DFT (r2SCAN) run on Tl2Se2O5 (space group P1, #1) finished: mean Bader charge on thallium atoms = 0.80 e, mean Bader charge on selenium atoms = 2.00 e, mean Bader charge on oxygen atoms = -1.12 e
DFT (r2SCAN) run on La4Rh3Pt (space group Pmm2, #25) finished: mean Bader charge on lanthanum atoms = 1.34 e, mean Bader charge on rhodium atoms = -1.30 e, mean Bader charge on platinum atoms = -1.47 e
DFT (r2SCAN) run on Hf2SnP (space group P63/mmc, #194) finished: mean Bader charge on hafnium atoms = 1.53 e, mean Bader charge on tin atoms = -1.08 e, mean Bader charge on phosphorus atoms = -1.97 e
DFT (r2SCAN) run on Nb6WMn (space group I4/mmm, #139) finished: mean Bader charge on niobium atoms = 0.21 e, mean Bader charge on tungsten atoms = -1.00 e, mean Bader charge on manganese atoms = -0.24 e
r²SCAN+rVV10 run on AgGaGeTe4 (space group I-4) finished: mean Bader charge on silver atoms = 0.11 e, mean Bader charge on gallium atoms = 0.67 e, mean Bader charge on germanium atoms = 0.41 e, mean Bader charge on tellurium atoms = -0.30 e
DFT (r2SCAN) run on Y3Pd2In2 (space group Cmmm, #65) finished: mean Bader charge on yttrium atoms = 1.60 e, mean Bader charge on palladium atoms = -1.26 e, mean Bader charge on indium atoms = -1.13 e
r²SCAN+rVV10 run on 2H-MoSeS (space group P63mc) finished: mean Bader charge on molybdenum atoms = 1.19 e, mean Bader charge on selenium atoms = -0.49 e, mean Bader charge on sulfur atoms = -0.70 e
DFT (r2SCAN) run on LuCuO3 (space group Pnma, #62) finished: mean Bader charge on lutetium atoms = 2.23 e, mean Bader charge on copper atoms = 1.30 e, mean Bader charge on oxygen atoms = -1.18 e
DFT (r2SCAN) run on Ni9Al2As (space group P4/mmm, #123) finished: mean Bader charge on nickel atoms = -0.44 e, mean Bader charge on aluminum atoms = 2.05 e, mean Bader charge on arsenic atoms = -0.15 e
r²SCAN+rVV10 run on manganese silicon telluride (space group P-31c, #163) finished: mean Bader charge on manganese atoms = 1.01 e, mean Bader charge on silicon atoms = 0.73 e, mean Bader charge on tellurium atoms = -0.75 e
DFT (r2SCAN) run on Nb5Cu (space group Cmmm) finished: mean Bader charge on niobium atoms = 0.17 e, mean Bader charge on copper atoms = -0.87 e
DFT (r2SCAN) run on calcium gallate (space group Pna21, #33) finished: mean Bader charge on calcium atoms = 1.64 e, mean Bader charge on gallium atoms = 1.91 e, mean Bader charge on oxygen atoms = -1.36 e
r²SCAN+U run on KMnHP3O10 (space group P-1, #2) finished: mean Bader charge on potassium atoms = 0.92 e, mean Bader charge on manganese atoms = 1.98 e, mean Bader charge on hydrogen atoms = 0.68 e, mean Bader charge on phosphorus atoms = 3.89 e, mean Bader charge on oxygen atoms = -1.52 e
r²SCAN+U run on AgBiCo2F8 (space group Cmmm, #65) finished: mean Bader charge on silver atoms = 0.79 e, mean Bader charge on bismuth atoms = 2.25 e, mean Bader charge on cobalt atoms = 1.56 e, mean Bader charge on fluorine atoms = -0.77 e
DFT (r2SCAN) run on Zr2Pd2Bi (space group P4/mbm, #127) finished: mean Bader charge on zirconium atoms = 1.63 e, mean Bader charge on palladium atoms = -1.38 e, mean Bader charge on bismuth atoms = -0.49 e
DFT (r2SCAN) run on La2RhAu3Al4 (space group P-4m2, #115) finished: mean Bader charge on lanthanum atoms = 1.60 e, mean Bader charge on rhodium atoms = -1.76 e, mean Bader charge on gold atoms = -2.62 e, mean Bader charge on aluminum atoms = 1.60 e
DFT (r2SCAN) run on K3NpV2S6 (space group C2/m, #12) finished: mean Bader charge on potassium atoms = 0.80 e, mean Bader charge on neptunium atoms = 1.99 e, mean Bader charge on vanadium atoms = 1.48 e, mean Bader charge on sulfur atoms = -1.22 e
DFT (r2SCAN) run on Li4ThSe4 (space group C2/m, #12) finished: mean Bader charge on lithium atoms = 0.89 e, mean Bader charge on thorium atoms = 2.22 e, mean Bader charge on selenium atoms = -1.45 e
DFT (r2SCAN) run on AlO(OH) (space group Pmn21) finished: mean Bader charge on aluminum atoms = 2.59 e, mean Bader charge on oxygen atoms = -1.61 e, mean Bader charge on hydrogen atoms = 0.63 e
r²SCAN+rVV10 run on RbPmTe2 (space group R-3m, #166) finished: mean Bader charge on rubidium atoms = 0.78 e, mean Bader charge on promethium atoms = 1.78 e, mean Bader charge on tellurium atoms = -1.28 e
DFT (r2SCAN) run on RhZn3 (space group I4/mmm, #139) finished: mean Bader charge on rhodium atoms = -0.74 e, mean Bader charge on zinc atoms = 0.25 e
DFT (r2SCAN) run on BaCu2Al3 (space group Cmcm, #63) finished: mean Bader charge on barium atoms = 1.06 e, mean Bader charge on copper atoms = -1.39 e, mean Bader charge on aluminum atoms = 0.57 e
DFT (r2SCAN) run on Cu10Fe2Sb4S13 (space group I-42m) finished: mean Bader charge on copper atoms = 0.52 e, mean Bader charge on iron atoms = 0.92 e, mean Bader charge on antimony atoms = 1.08 e, mean Bader charge on sulfur atoms = -0.87 e
r²SCAN+rVV10 run on half-Heusler lanthanum platinum bismuthide (space group F-43m, #216) finished: mean Bader charge on lanthanum atoms = 1.56 e, mean Bader charge on platinum atoms = -1.30 e, mean Bader charge on bismuth atoms = -0.26 e
DFT (r2SCAN) run on SrYPt2As2 (space group P63/mmc, #194) finished: mean Bader charge on strontium atoms = 1.45 e, mean Bader charge on yttrium atoms = 1.89 e, mean Bader charge on platinum atoms = -1.09 e, mean Bader charge on arsenic atoms = -0.59 e
DFT (r2SCAN) run on SrTi2As2O (space group P4/mmm) finished: mean Bader charge on strontium atoms = 1.49 e, mean Bader charge on titanium atoms = 1.54 e, mean Bader charge on arsenic atoms = -1.59 e, mean Bader charge on oxygen atoms = -1.39 e
DFT (r2SCAN) run on Sc4RuRh3 (space group Pmmm, #47) finished: mean Bader charge on scandium atoms = 1.55 e, mean Bader charge on ruthenium atoms = -1.55 e, mean Bader charge on rhodium atoms = -1.55 e
DFT (r2SCAN) run on La2US5 (space group Pnma, #62) finished: mean Bader charge on lanthanum atoms = 1.93 e, mean Bader charge on uranium atoms = 2.14 e, mean Bader charge on sulfur atoms = -1.20 e
r²SCAN+rVV10 run on Rb2PoI6 (space group I4/m, #87) finished: mean Bader charge on rubidium atoms = 0.86 e, mean Bader charge on polonium atoms = 1.16 e, mean Bader charge on iodine atoms = -0.48 e
DFT (r2SCAN) run on rubidium hexafluoroantimonate (space group R-3, #148) finished: mean Bader charge on rubidium atoms = 0.94 e, mean Bader charge on antimony atoms = 3.40 e, mean Bader charge on fluorine atoms = -0.72 e
r²SCAN+rVV10 run on RbMnUSe3 (space group Cmcm) finished: mean Bader charge on rubidium atoms = 0.82 e, mean Bader charge on manganese atoms = 0.94 e, mean Bader charge on uranium atoms = 1.84 e, mean Bader charge on selenium atoms = -1.20 e
DFT (r2SCAN) run on La2Ni5Cu12 (space group R-3m, #166) finished: mean Bader charge on lanthanum atoms = 1.51 e, mean Bader charge on nickel atoms = -0.18 e, mean Bader charge on copper atoms = -0.18 e